a Ti3GeC(1 3 0) slab in Cmcm, No. 63 (Ge termination above 3 Ti) was studied in r2SCAN meta-GGA, where its isotropic surface stress f (tensile positive) equals 2.4 N/m.
a Sc5SiS4(1 1 0) slab in I4/m, No. 87 (ScS termination above ScS and ScSi) was studied in r2SCAN meta-GGA, where its isotropic surface stress f (tensile positive) equals 0.7 N/m.
a dimanganese arsenide(1 0 1) slab in P4/nmm, No. 129 (Mn termination above Mn and As) was studied in r2SCAN meta-GGA, where its isotropic surface stress f (tensile positive) equals -1.2 N/m.
a NdRh2Ge2(0 0 1) slab in I4/mmm, No. 139 (a half-occupied layer of Nd termination above Ge) was studied in r2SCAN meta-GGA, where its isotropic surface stress f (tensile positive) equals 0.6 N/m.
a Ca3Cu2Zn2As4(0001) slab in P-3m1, No. 164 (Zn termination above As) was studied in r2SCAN meta-GGA, where its isotropic surface stress f (tensile positive) equals 0.6 N/m.
Within r2SCAN meta-GGA, a Na2CuF4(1 0 -2) slab in P2_1/c, No. 14 (Na termination above F) is found to have an isotropic surface stress f (tensile positive) of 0.4 N/m.
Within r2SCAN meta-GGA, the (001) surface of HfTiO4 in P-1 (ending in O over O and Hf) is found to have an isotropic surface stress f (tensile positive) of 1.7 N/m.
a Hf6N5(0 0 1) slab in C2/m, No. 12 (a half-occupied layer of N termination above 3 Hf) was studied in r2SCAN meta-GGA, where its isotropic surface stress f (tensile positive) equals 1.0 N/m.
Within r2SCAN+rVV10, a NiSc7Br12(11-20) slab in R-3, No. 148 (Br termination above Br, Br and Sc) is found to have an isotropic surface stress f (tensile positive) of 0.0 N/m.
The (001) surface of TiPdSi in Pnma (ending in Pd over Si) was studied in r2SCAN meta-GGA, where its isotropic surface stress f (tensile positive) equals 2.2 N/m.
a LaPtZn3(1 0 1) slab in Cmcm, No. 63 (a half-occupied layer of LaPtZn termination above Zn) was studied in r2SCAN meta-GGA, where its isotropic surface stress f (tensile positive) equals -0.2 N/m.
a Hf2ZrN2(0001) slab in R-3m, No. 166 (Hf termination above N) was studied in r2SCAN meta-GGA, where its isotropic surface stress f (tensile positive) equals 2.7 N/m.
Within r2SCAN meta-GGA, the (10-12) surface of BaZnSi in P63/mmc (ending in ZnSi over 2 Ba) is found to have an isotropic surface stress f (tensile positive) of 0.3 N/m.
Within r2SCAN meta-GGA, the (1 1 0) surface of Bi2(SeO3)2(SeO4) in C2/c, No. 15 (a half-occupied layer of O termination above O and Se) is found to have an isotropic surface stress f (tensile positive) of -0.8 N/m.
Within r2SCAN meta-GGA, the (10-1) surface of Hf2NiP in P21/m (ending in NiP over 2 Hf) is found to have an isotropic surface stress f (tensile positive) of 1.9 N/m.
a Ca2In(0 0 1) slab in Pnma, No. 62 (Ca termination above In) was studied in r2SCAN meta-GGA, where its isotropic surface stress f (tensile positive) equals 0.6 N/m.
a rocksalt lead polonide(1 1 0) slab (a half-occupied layer of PbPo termination above PbPo) was studied in r2SCAN+rVV10, where its isotropic surface stress f (tensile positive) equals 0.2 N/m.
an Y3Pd2Si3(0 1 0) slab in Cmcm, No. 63 (2 Y termination above 2 Si) was studied in r2SCAN meta-GGA, where its isotropic surface stress f (tensile positive) equals 1.1 N/m.
Within r2SCAN meta-GGA, a BaPdF4(0 0 1) slab in I4/mcm, No. 140 (a half-occupied layer of Pd termination above 2 F) is found to have an isotropic surface stress f (tensile positive) of -0.7 N/m.
The (001) surface of Nb2RuB2 in P4/mnc (ending in half a plane of Nb over Ru) was studied in r2SCAN meta-GGA, where its isotropic surface stress f (tensile positive) equals 4.4 N/m.
a SrCuP(0001) slab in P6_3/mmc, No. 194 (a half-occupied layer of Sr termination above CuP) was studied in r2SCAN meta-GGA, where its isotropic surface stress f (tensile positive) equals 0.8 N/m.
a CdAlSbS(11-20) slab in R3m, No. 160 (CdAlSbS termination above CdAlSbS) was studied in r2SCAN+rVV10, where its isotropic surface stress f (tensile positive) equals 0.3 N/m.
Within r2SCAN meta-GGA, an orthorhombic SrCuO2(0 1 0) slab (O termination above Sr) is found to have an isotropic surface stress f (tensile positive) of 1.8 N/m.
Within r2SCAN+rVV10, a BaPd2Se4(2 0 1) slab in P2_1/m, No. 11 (3 Se termination above BaPdSe) is found to have an isotropic surface stress f (tensile positive) of 0.7 N/m.
The (10-11) surface of HoHg3 in P63/mmc (ending in 2 Hg over HoHg) was studied in r2SCAN meta-GGA, where its isotropic surface stress f (tensile positive) equals 1.6 N/m.
Within r2SCAN meta-GGA, a SrCoZn2Ga(0 0 1) slab in P4/mmm, No. 123 (a half-occupied layer of SrGa termination above CoZn2) is found to have an isotropic surface stress f (tensile positive) of 1.6 N/m.
Within r2SCAN meta-GGA, a Ca4Pd4Si3(0 0 1) slab in C2/c, No. 15 (Pd termination above Si) is found to have an isotropic surface stress f (tensile positive) of 1.3 N/m.
a ScCo2CP(0 0 1) slab in Cmcm, No. 63 (a half-occupied layer of ScP termination above Co) was studied in r2SCAN meta-GGA, where its isotropic surface stress f (tensile positive) equals 2.3 N/m.
The (001) surface of CeNiGe2 in Cmcm (ending in CeNiGe2 over CeNiGe2) was studied in r2SCAN meta-GGA, where its isotropic surface stress f (tensile positive) equals 2.0 N/m.
an orthorhombic perovskite calcium ruthenium trioxide(1 0 0) slab (2 O termination above Ca) was studied in r2SCAN meta-GGA, where its isotropic surface stress f (tensile positive) equals -0.1 N/m.
a Zr5Pb3Sb(0001) slab in P6_3/mcm, No. 193 (a half-occupied layer of Zr2Sb termination above Zr3Pb3) was studied in r2SCAN meta-GGA, where its isotropic surface stress f (tensile positive) equals 1.1 N/m.
a rocksalt scandium monoselenide(1 1 0) slab (ScSe termination above ScSe) was studied in r2SCAN meta-GGA, where its isotropic surface stress f (tensile positive) equals 1.3 N/m.